1. ruthenium (P6<sub>3</sub>/mmc, No. 194), ordered alloy formed by replacing 1 out of every 16 Ru atoms with Os, Ru<sub>15</sub>Os (P-6m2), uncharged cell, stretched in the [0001] direction with all other strains free to relax: r2SCAN meta-GGA (remark: not checked against measurements; earlier instabilities weren't tested; the pure host has one before its peak; too small to tell from the k-mesh's error) relative change in ideal tensile strength (ITS) compared with the undoped material -1.6 %